{"compound": "rhombohedral V3Mo2 intermetallic", "space_group": "R-3m, rhombohedral", "method": "DFT (r2SCAN)", "remark": "doubtful", "ab-plane unscreened plasma frequency [eV]": 5.435}
{"compound": "TaNbMo6", "space_group": "P4/mmm", "method": "PET-OMat-S (machine-learned potential)", "volume per atom [A^3/atom]": 16.3}
{"compound": "tetragonal CsKRb2Li4Te4", "space_group": "I4mm, tetragonal", "method": "MACE-MPA-0 (machine-learned potential)", "E_f [eV/atom]": -1.08}
{"compound": "monoclinic Ca3NF3", "space_group": "P2_1/m, monoclinic", "method": "hybrid DFT (HSE06)", "calculated E_gap [eV]": 3.42}